r²SCAN predicts that an O atom (bonded to 2 In and 1 Ga; 3.93 Å from the defect) at interstitial H (charge +1; as a hydroxyl; nearest metals Zn at 2.3 Å, Zn at 2.3 Å, Zn at 2.5 Å, In at 2.6 Å and Ga at 2.9 Å) in amorphous InGaZnO4 (remark: such values missed their lab check; a learned potential made the glass) has a ¹⁷O quadrupole coupling constant (C_Q) of 3.62 MHz and an electric-field-gradient (EFG) asymmetry η of 0.67.